First-principles data

Cd2HgZnS4 (Cm, #8) was studied in SevenNet-0 (machine-learned potential), where its bulk elastic modulus equals 54 GPa.
Within GGA-PBEsol, Rb2CaBr2I2 (I4/mmm, #139) (in the Rb2CaCl2I2 lattice) is found to have a bulk elastic modulus of 24 GPa.
CaLaRu4Ge4 (P4/mmm, #123) was studied in HSE, where its calculated bandgap equals 0.00 eV.
TaNi3Ge2 (P63/mmc, #194) was studied in PBEsol+DMFT, where its maximum dynamically screened moment of a d shell in the paramagnetic state equals 0.087 μB, its largest instantaneous d-shell magnetic moment equals 1.002 μB and its m*/m_band equals 1.193.